| formula | space group | method | maximum zone-center phonon frequency without the nonanalytic correction [cm⁻¹] | wavenumber of the softest optical phonon [cm⁻¹] | frequency of Y vibrating in phase with its periodic images [cm⁻¹] |
|---|---|---|---|---|---|
| YCu2Ge2 | I4/mmm | r2SCAN meta-GGA | 262 | 65 | 120.5 |